{"formula": "tungsten carbide (WC)", "sg": "P-6m2", "case": "Rh in solid solution, chemical potentials bounded by the elemental phases or spontaneous vacancy formation, competing compounds not considered", "xc": "optB86b-vdW on r2SCAN geometries", "remark": "the same calculation in r2SCAN missed its lab check; this route is in doubt", "equilibrium activation energy of diffusion by C vacancies, from its most stable site (W-rich) [eV]": 9.41, "equilibrium activation energy of diffusion by C vacancies, from its most stable site (C-rich) [eV]": 10.89}